Computed values

1. monoclinic RhMnCl6 (C2), sheet, layer count 1: MS-PBEl highest spin magnetic moment among all atomic sites 3.791 Bohr magnetons